{"formula": "B8 Ta3", "sg": "P6/mmm", "xc": "r²SCAN", "shear modulus [GPa]": 239, "Young's modulus [GPa]": 555}
{"formula": "CaMn3Te4", "sg": "Fdd2", "xc": "r²SCAN+rVV10", "largest altermagnetic splitting [eV]": 0.42, "mean altermagnetic splitting [eV]": 0.111, "lead of the best altermagnetic order over the best other [meV per magnetic atom]": 25.4}
{"formula": "B1 F6 Na3", "sg": "C2/m", "xc": "r²SCAN", "density [g/cm³]": 2.50, "energy above competing phases [meV/atom]": 111, "cohesive energy [eV/atom]": 4.45}
{"formula": "half-Heusler ThPtSn", "xc": "r²SCAN+rVV10", "density [g/cm³]": 11.65, "energy above competing phases [meV/atom]": -91, "cohesive energy [eV/atom]": 6.42}